Calculated properties

With DFT-PBEsol, we obtain for the band of the Si-O stretch of OH bonded to Si (mixed with the motion of the slab's own bonds; the higher in wavenumber of 2 such; 2 modes per cell) at the reacting site before the step O-HfCl3* + MeNH2 → O-HfCl2(NHMe)* + HCl (earlier: HfCl4 binds at O-H and loses Cl as HCl) on α-cristobalite SiO2(101) surface with 4.9 single silanol groups per nm² (1.6 nm² cell) (remark: not checked against measurements; rough, from few k-points) an absolute IR intensity A per cell (E ∥ surface, both directions summed) of 170 km/mol.